Q: What does r2SCAN meta-GGA give for Ba<sub>4</sub>Ti<sub>3</sub>O<sub>10</sub> (space group Fmm2)?
A: The electron effective mass is 1.40 m_e.

Q: What does r2SCAN+rVV10 give for TlAgSeCl<sub>6</sub> (space group P312)?
A: The electron effective mass is 1.30 m_e.

Q: What does r2SCAN meta-GGA give for MnSe (space group P63mc)?
A: The electron effective mass is 2.10 m_e.

Task: estimate the r2SCAN meta-GGA result for YScCF2 (space group P3m1).
Answer: electron effective mass 0.67 m_e

Q: What does r2SCAN meta-GGA give for KPb<sub>2</sub>P<sub>5</sub>O<sub>15</sub> (space group Pc)?
A: The electron effective mass is 1.30 m_e.

Q: What does r2SCAN+rVV10 give for NaTl2US4 (space group P2/m)?
A: The electron effective mass is 8.10 m_e.

Task: estimate the r2SCAN+U result for Ni<sub>2</sub>CoV<sub>2</sub>O<sub>8</sub> (space group Cmce).
Answer: electron effective mass 5.20 m_e

Task: estimate the r2SCAN+rVV10 result for W<sub>3</sub>MoTe<sub>4</sub>Se<sub>4</sub> (space group P3m1).
Answer: electron effective mass 0.71 m_e

Q: What does r2SCAN+U+rVV10 give for Rb<sub>2</sub>MnBr<sub>6</sub> (space group Fm-3m)?
A: The electron effective mass is 1.40 m_e.

Task: estimate the r2SCAN+rVV10 result for VS<sub>2</sub>Cl<sub>2</sub> (space group C2/m).
Answer: electron effective mass 4.60 m_e

Task: estimate the r2SCAN+rVV10 result for calcium hydrogen sulfide (space group P-3m1).
Answer: electron effective mass 0.66 m_e

Q: What does r2SCAN+rVV10 give for CsHg<sub>3</sub>Cl<sub>7</sub> (space group C2/m)?
A: The electron effective mass is 0.52 m_e.

Q: What does r2SCAN+rVV10 give for RbGeP (space group Cm)?
A: The electron effective mass is 0.53 m_e.

Q: What does r2SCAN meta-GGA give for BaBe<sub>2</sub>(BO<sub>3</sub>)<sub>2</sub> (space group C2/c)?
A: The electron effective mass is 0.71 m_e.

Task: estimate the r2SCAN+rVV10 result for MnInAlTe<sub>4</sub> (space group I-4).
Answer: electron effective mass 0.54 m_e

Task: estimate the r2SCAN meta-GGA result for CsNa<sub>2</sub>CuO<sub>2</sub> (space group Pnnm).
Answer: electron effective mass 0.73 m_e

Task: estimate the r2SCAN+rVV10 result for C<sub>12</sub>H<sub>16</sub>O<sub>2</sub> (space group P-1).
Answer: electron effective mass 3.50 m_e

Q: What does r2SCAN+rVV10 give for SbPoCl (space group P3m1)?
A: The electron effective mass is 0.13 m_e.

Task: estimate the r2SCAN meta-GGA result for Ba<sub>3</sub>W<sub>2</sub>O<sub>9</sub> (space group R-3c).
Answer: electron effective mass 3.80 m_e

Task: estimate the r2SCAN meta-GGA result for Cs<sub>2</sub>Be<sub>2</sub>O<sub>3</sub> (space group P2<sub>1</sub>/c).
Answer: electron effective mass 0.47 m_e

Q: What does r2SCAN+U give for K3MnO4 (space group I-42m)?
A: The electron effective mass is 6.10 m_e.

Q: What does r2SCAN meta-GGA give for V2O5 (space group Fdd2)?
A: The electron effective mass is 2.60 m_e.

Task: estimate the r2SCAN+rVV10 result for Cd<sub>3</sub>In<sub>2</sub>Cl<sub>8</sub> (space group C2/m).
Answer: electron effective mass 0.49 m_e

Q: What does r2SCAN meta-GGA give for LaBiO<sub>3</sub> (space group C2/c)?
A: The electron effective mass is 0.64 m_e.

Task: estimate the r2SCAN meta-GGA result for Sr4CaCr2O6S2 (space group P-4m2).
Answer: electron effective mass 2.50 m_e

Task: estimate the r2SCAN meta-GGA result for Ca<sub>4</sub>Si<sub>3</sub>O<sub>9</sub>(OH)<sub>2</sub> (space group Ama2).
Answer: electron effective mass 0.52 m_e

Q: What does r2SCAN meta-GGA give for Sr2YTaO6 (space group Fm-3m)?
A: The electron effective mass is 0.64 m_e.

Task: estimate the r2SCAN meta-GGA result for NaLiHfO<sub>3</sub> (space group C2/c).
Answer: electron effective mass 0.85 m_e

Task: estimate the r2SCAN meta-GGA result for CsGaCr<sub>2</sub>O<sub>8</sub> (space group C2/m).
Answer: electron effective mass 4.50 m_e

Q: What does r2SCAN+rVV10 give for Mn(SCN)<sub>2</sub>·4H<sub>2</sub>O (space group P2<sub>1</sub>/c)?
A: The electron effective mass is 6.80 m_e.

Q: What does r2SCAN meta-GGA give for Sr3LaCu4O8 (space group Pmc21)?
A: The electron effective mass is 1.00 m_e.

Task: estimate the r2SCAN meta-GGA result for YBiCu2O2S2 (space group P4mm).
Answer: electron effective mass 0.30 m_e